DFT results

r2SCAN gives vacancy-assisted diffusion of substitutional Sc on Ga sites in zinc-blende GaP (path: the lowest for long-range travel, charge -3) (remark: a rival form or path lies close; not checked against measurements) an activation energy for migration under hydrostatic strain, volume change -1.5% of 2.122 eV, an activation energy for migration under hydrostatic strain, volume change +1.5% of 2.140 eV, a diffusion barrier with -2% equibiaxial strain applied in the (001) plane (most favourable orientation) of 1.989 eV, a diffusion barrier with +2% equibiaxial strain applied in the (001) plane (most favourable orientation) of 2.034 eV, a migration energy at -1% strain under uniaxial stress along [110], most favorable orientation of 2.074 eV and a migration energy at +1% strain under uniaxial stress along [110], most favorable orientation of 2.105 eV.
r2SCAN predicts that Pd hopping between interstitial positions in ZrSiO4 (I4_1/amd) (path: the lowest for long-range travel along one line, charge 0) (remark: a rival form or path lies close; not checked against measurements) has an activation energy for migration under hydrostatic strain, volume change -1.5% of 0.058 eV, an activation energy for migration under hydrostatic strain, volume change +1.5% of 0.066 eV, an activation energy for migration under -2% biaxial strain in the (001) plane of 0.063 eV, a migration energy at -1% strain under uniaxial stress along [100], most favorable orientation of 0.080 eV and a migration energy at +1% strain under uniaxial stress along [100], most favorable orientation of 0.077 eV.
r2SCAN gives C hopping between interstitial positions in zinc-blende InP (path: the lowest for long-range travel, charge 0) (remark: a change of spin could lower the barrier; this method missed its lab check) an activation energy for migration under hydrostatic strain, volume change -1.5% of 1.255 eV, an activation energy for migration under hydrostatic strain, volume change +1.5% of 1.274 eV, a diffusion barrier with -2% equibiaxial strain applied in the (001) plane (most favourable orientation) of 1.262 eV, a diffusion barrier with +2% equibiaxial strain applied in the (001) plane (most favourable orientation) of 1.267 eV, a migration energy at -1% strain under uniaxial stress along [110], most favorable orientation of 1.285 eV and a migration energy at +1% strain under uniaxial stress along [110], most favorable orientation of 1.239 eV.
r2SCAN predicts that In hopping between interstitial positions in cubic Sc2O3 (Ia-3) (path: the lowest for long-range travel, charge +3) (remark: a rival form or path lies close; not checked against measurements) has an activation energy for migration under hydrostatic strain, volume change -1.5% of 1.555 eV, an activation energy for migration under hydrostatic strain, volume change +1.5% of 1.299 eV, a diffusion barrier with -2% equibiaxial strain applied in the (001) plane (most favourable orientation) of 1.557 eV, a diffusion barrier with +2% equibiaxial strain applied in the (001) plane (most favourable orientation) of 1.165 eV, a migration energy at -1% strain under uniaxial stress along [110], most favorable orientation of 1.438 eV and a migration energy at +1% strain under uniaxial stress along [110], most favorable orientation of 1.360 eV.
r2SCAN gives Ni migration by the vacancy mechanism in wurtzite BeO (P63mc) (path: the lowest for long-range travel within one plane, on Be's site, paired with a vacancy of Be, charge -2) (remark: a rival form or path lies close; the supercell may bias an open shell's anisotropy; not checked against measurements) an activation energy for migration under hydrostatic strain, volume change -1.5% of 1.836 eV, an activation energy for migration under hydrostatic strain, volume change +1.5% of 1.772 eV, an activation energy for migration under -2% biaxial strain in the (001) plane of 2.068 eV, an activation energy for migration under +2% biaxial strain in the (001) plane of 1.534 eV, a migration energy at -1% strain under uniaxial stress along [100], most favorable orientation of 1.852 eV and a migration energy at +1% strain under uniaxial stress along [100], most favorable orientation of 1.724 eV.
r2SCAN predicts that C hopping between interstitial positions in HfSiO4 (I4_1/amd) (path: the lowest for long-range travel along one line, charge +4) (remark: a rival form or path lies close; not checked against measurements) has an activation energy for migration under hydrostatic strain, volume change -1.5% of 2.141 eV, an activation energy for migration under hydrostatic strain, volume change +1.5% of 2.105 eV, an activation energy for migration under -2% biaxial strain in the (001) plane of 2.148 eV, an activation energy for migration under +2% biaxial strain in the (001) plane of 2.098 eV, a migration energy at -1% strain under uniaxial stress along [100], most favorable orientation of 2.059 eV and a migration energy at +1% strain under uniaxial stress along [100], most favorable orientation of 2.040 eV.